First-principles data

Q: What does PBEsol give for In2ScAlN4 (Pm) (remark: doubtful)?
A: The average high-frequency dielectric constant is 7.038.